| crystal | symmetry | theory | result |
|---|---|---|---|
| ScMgNiRh | F-43m | r2SCAN | electrons per atom (filled shells, Sc 3d) 1.9; band centre from the Fermi level (filled shells, Sc 3d) -2.50 eV; electrons per atom (filled shells, Ni 3d) 9.0; band centre from the Fermi level (filled shells, Ni 3d) -1.97 eV; electrons per atom (filled shells, Rh 4d) 8.6; band centre from the Fermi level (filled shells, Rh 4d) -2.70 eV |
| PtZnGa | P4/nmm | r2SCAN | electrons per atom (filled shells, Ga 4p) 2.1; band centre from the Fermi level (filled shells, Ga 4p) -4.16 eV |
| LaPdPt$_{2}$Si$_{2}$ | P$\bar{3}$m1 | r2SCAN | electrons per atom (filled shells, La 5d) 2.0; band centre from the Fermi level (filled shells, La 5d) -2.88 eV; electrons per atom (filled shells, La 4f) 0.2; band centre from the Fermi level (filled shells, La 4f) -2.28 eV; electrons per atom (filled shells, Pd 4d) 9.3; band centre from the Fermi level (filled shells, Pd 4d) -3.79 eV |
| HoNiGe$_{3}$ | Cmmm | r2SCAN | electrons per atom (filled shells, Ho 5d) 2.3; band centre from the Fermi level (filled shells, Ho 5d) -3.01 eV; electrons per atom (filled shells, Ni 3d) 8.9; band centre from the Fermi level (filled shells, Ni 3d) -2.65 eV; electrons per atom (filled shells, Ge 4s) 1.4; band centre from the Fermi level (filled shells, Ge 4s) -9.25 eV |
| C19H14FNO2 | P-1 | r2SCAN+rVV10 | electrons per atom (filled shells, C 2p) 2.8; band centre from the valence band top (filled shells, C 2p) -5.07 eV; electrons per atom (filled shells, H 1s) 0.7; band centre from the valence band top (filled shells, H 1s) -5.98 eV; electrons per atom (filled shells, O 2p) 4.6; band centre from the valence band top (filled shells, O 2p) -3.65 eV |
| CaHfSb2 | R-3m | r2SCAN+rVV10 | electrons per atom (filled shells, Hf 5d) 2.8; electrons per atom (filled shells, Sb 5s) 1.6; band centre from the Fermi level (filled shells, Sb 5s) -9.38 eV; electrons per atom (filled shells, Sb 5p) 4.2; band centre from the Fermi level (filled shells, Sb 5p) -2.52 eV |
| Zr$_{2}$Pt$_{2}$Au | P4/mbm | r2SCAN | electrons per atom (filled shells, Zr 4d) 3.0; band centre from the Fermi level (filled shells, Zr 4d) -3.01 eV; electrons per atom (filled shells, Pt 5d) 8.9; band centre from the Fermi level (filled shells, Pt 5d) -4.08 eV; electrons per atom (filled shells, Au 5d) 9.6; band centre from the Fermi level (filled shells, Au 5d) -4.58 eV |
| Ba$_{6}$Te$_{3}$SI$_{2}$ | C2/m | r2SCAN+rVV10 | electrons per atom (filled shells, Ba 5p) 6.0; band centre from the Fermi level (filled shells, Ba 5p) -14.97 eV; electrons per atom (filled shells, Te 5s) 1.8; band centre from the Fermi level (filled shells, Te 5s) -11.73 eV; electrons per atom (filled shells, Te 5p) 5.4; band centre from the Fermi level (filled shells, Te 5p) -3.45 eV |
| GaNbVO$_{6}$ | P4$_{2}$nm | r2SCAN+U | electrons per atom (filled shells, Ga 4s) 0.5; band centre from the valence band top (filled shells, Ga 4s) -6.66 eV; electrons per atom (filled shells, Ga 4p) 0.7; band centre from the valence band top (filled shells, Ga 4p) -4.82 eV; electrons per atom (filled shells, Nb 4d) 2.4; band centre from the valence band top (filled shells, Nb 4d) -4.56 eV |
| C$_{7}$H$_{6}$O$_{4}$ | P$\bar{1}$ | r2SCAN+rVV10 | electrons per atom (filled shells, C 2p) 2.5; band centre from the valence band top (filled shells, C 2p) -5.32 eV; electrons per atom (filled shells, H 1s) 0.5; band centre from the valence band top (filled shells, H 1s) -6.87 eV; electrons per atom (filled shells, O 2p) 4.6; band centre from the valence band top (filled shells, O 2p) -5.20 eV |
| La$_{2}$Ni$_{4}$Ga$_{3}$Al | P$\bar{4}$m2 | r2SCAN | electrons per atom (filled shells, Ga 4s) 1.2; band centre from the Fermi level (filled shells, Ga 4s) -6.70 eV; electrons per atom (filled shells, Ga 4p) 2.4; band centre from the Fermi level (filled shells, Ga 4p) -2.73 eV; electrons per atom (filled shells, Al 3p) 2.1; band centre from the Fermi level (filled shells, Al 3p) -3.02 eV |
| SrPdIn | Pnma | r2SCAN | electrons per atom (filled shells, Pd 4d) 9.5; band centre from the Fermi level (filled shells, Pd 4d) -2.86 eV; electrons per atom (filled shells, In 5s) 1.4; band centre from the Fermi level (filled shells, In 5s) -5.41 eV; electrons per atom (filled shells, In 5p) 2.4; band centre from the Fermi level (filled shells, In 5p) -2.08 eV |
| HfZrAu$_{2}$Ge$_{4}$ | P4mm | r2SCAN | electrons per atom (filled shells, Ge 4s) 1.4; band centre from the Fermi level (filled shells, Ge 4s) -8.59 eV; electrons per atom (filled shells, Ge 4p) 2.8; band centre from the Fermi level (filled shells, Ge 4p) -3.34 eV |
| PbGd$_{2}$Si$_{2}$S$_{8}$ | Cc | r2SCAN | electrons per atom (filled shells, Pb 6s) 2.0; band centre from the valence band top (filled shells, Pb 6s) -6.69 eV; electrons per atom (filled shells, Pb 6p) 1.4; electrons per atom (filled shells, Gd 5d) 1.7; electrons per atom (filled shells, Gd 4f) 7.1; band centre from the valence band top (filled shells, Gd 4f) -4.63 eV |
| BaSr3Ir | Cmcm | r2SCAN+rVV10 | electrons per atom (filled shells, Ba 5p) 6.0; band centre from the Fermi level (filled shells, Ba 5p) -14.16 eV; electrons per atom (filled shells, Ir 5d) 8.9; band centre from the Fermi level (filled shells, Ir 5d) -1.79 eV |
| Sr$_{2}$ErReO$_{6}$ | Fm$\bar{3}$m | r2SCAN | electrons per atom (filled shells, Er 5d) 1.4; band centre from the Fermi level (filled shells, Er 5d) -5.20 eV; electrons per atom (filled shells, Re 5d) 4.3; band centre from the Fermi level (filled shells, Re 5d) -5.25 eV; electrons per atom (filled shells, O 2p) 5.0; band centre from the Fermi level (filled shells, O 2p) -4.67 eV |
| Tl$_{2}$SrInCl$_{5}$ | Cmc2$_{1}$ | r2SCAN+rVV10 | electrons per atom (filled shells, Cl 3p) 5.6; band centre from the valence band top (filled shells, Cl 3p) -2.37 eV |
| Sr2Pt6AlB | R-3m | r2SCAN | electrons per atom (filled shells, Pt 5d) 9.1; band centre from the Fermi level (filled shells, Pt 5d) -3.04 eV; electrons per atom (filled shells, Al 3p) 2.3; band centre from the Fermi level (filled shells, Al 3p) -3.31 eV; electrons per atom (filled shells, B 2p) 2.7; band centre from the Fermi level (filled shells, B 2p) -4.93 eV |
| BaCa$_{2}$Al$_{9}$ | R$\bar{3}$m | r2SCAN | electrons per atom (filled shells, Ba 5p) 5.9; band centre from the Fermi level (filled shells, Ba 5p) -13.47 eV; electrons per atom (filled shells, Al 3p) 2.4; band centre from the Fermi level (filled shells, Al 3p) -3.18 eV |
| Bi$_{3}$SnSe$_{6}$ | P2$_{1}$/m | r2SCAN+rVV10 | electrons per atom (filled shells, Bi 6s) 2.0; band centre from the Fermi level (filled shells, Bi 6s) -10.43 eV; electrons per atom (filled shells, Bi 6p) 2.3; electrons per atom (filled shells, Sn 5s) 1.6; band centre from the Fermi level (filled shells, Sn 5s) -6.27 eV; electrons per atom (filled shells, Sn 5p) 1.9 |
| CrP$_{4}$ | C2/c | r2SCAN | electrons per atom (filled shells, Cr 3d) 5.3; band centre from the Fermi level (filled shells, Cr 3d) -2.47 eV; electrons per atom (filled shells, P 3p) 3.4; band centre from the Fermi level (filled shells, P 3p) -5.01 eV |
| LiCe$_{2}$GaS$_{5}$ | Cmc2$_{1}$ | r2SCAN | electrons per atom (filled shells, Ce 5d) 1.7; electrons per atom (filled shells, Ce 4f) 1.2; band centre from the valence band top (filled shells, Ce 4f) -0.31 eV; electrons per atom (filled shells, Ga 4s) 0.9; band centre from the valence band top (filled shells, Ga 4s) -8.75 eV; electrons per atom (filled shells, Ga 4p) 1.7 |
| C$_{15}$H$_{13}$NO$_{4}$ | P$\bar{1}$ | r2SCAN+rVV10 | electrons per atom (filled shells, N 2p) 3.5; band centre from the valence band top (filled shells, N 2p) -6.52 eV |
| C$_{16}$H$_{13}$IOSe | P$\bar{1}$ | r2SCAN+rVV10 | electrons per atom (filled shells, Se 4p) 3.9; band centre from the valence band top (filled shells, Se 4p) -2.61 eV; electrons per atom (filled shells, I 5p) 4.9; band centre from the valence band top (filled shells, I 5p) -2.22 eV |